β-Si₃N₄(0001) surface with 6.0 NH₂ and 6.0 NH groups per nm², N atom (in H7HfIN3Si; bonded to 2 H and Hf; accepting an H bond from N; one of 2 alike) of the adsorbed product of the step Hf-N-H* + SiH2I2 → Hf-N-SiH2I* + HI (earlier: HfCl4 binds at N-H and loses Cl as HCl, then NH3 replaces the grafted group's Cl with NH2, releasing HCl (three times)), coverage 0.67 per nm² by r2SCAN on r2SCAN+rVV10 geometries (remark: the product may have lower forms) → Bader charge on N in the ground state -1.39 e, final-state partial charge on N from Bader analysis, including the charge of the core hole -1.28 e, gain in QTAIM electron population of the adsorbate due to the core hole (exaggerates the charge transfer) 0.21, full span of initial-state N 1s XPS shifts within the set of like atoms (highest − lowest) 0.34 eV